Computed values

With transition-state theory on r2SCAN+rVV10, we obtain for HfCl4 adsorbed on a full inhibitor layer of (3-aminopropyl)triethoxysilane (bound by APTES + H* → SiC7H18NO2* + C2H6O; 1.4 per nm²) on amorphous SiO2 with 4.1 OH per nm² (1.45 nm² cell) (remark: not checked against measurements; one patch of a glass that a learned potential made; the slab has a lower form; with estimated vibrations) a Arrhenius activation energy of molecular desorption (250 °C) of 0.88 eV, a log10 of the prefactor of molecular desorption in s⁻¹ (250 °C) of 18.0, a log10 of the rate constant of molecular desorption in s⁻¹ (150 °C) of 7.5, a log10 of the rate constant of molecular desorption in s⁻¹ (250 °C) of 9.5 and a log10 of the rate constant of molecular desorption in s⁻¹ (350 °C) of 10.8.

Calculations on methoxytrimethylsilane adsorbed on bare Ru(0001) (1.01 nm² cell) with transition-state theory on optB88-vdW//r2SCAN+rVV10 (remark: not checked against measurements) yield a Arrhenius activation energy of molecular desorption (250 °C) of 0.76 eV, a log10 of the rate constant of molecular desorption in s⁻¹ (150 °C) of 8.9, a log10 of the rate constant of molecular desorption in s⁻¹ (250 °C) of 10.7, a log10 of the rate constant of molecular desorption in s⁻¹ (350 °C) of 11.8 and a log10 of the rate constant of molecular desorption in s⁻¹ (450 °C) of 12.6.

Calculations on TiCl4 adsorbed on a full inhibitor layer of acetic acid (bound by AcOH + NH2* → C2H3O2* + NH3; 4.3 per nm²), less one molecule per cell, on amorphous Si3N4 with 4.3 NH2 and 4.3 NH per nm² (1.16 nm² cell) with transition-state theory on optB88-vdW//r2SCAN+rVV10 (remark: not checked against measurements; one patch of a glass that a learned potential made; the slab has a lower form; with estimated vibrations) yield a Arrhenius activation energy of molecular desorption (250 °C) of 1.43 eV, a log10 of the rate constant of molecular desorption in s⁻¹ (150 °C) of 0.3, a log10 of the rate constant of molecular desorption in s⁻¹ (250 °C) of 3.6 and a log10 of the rate constant of molecular desorption in s⁻¹ (350 °C) of 5.8.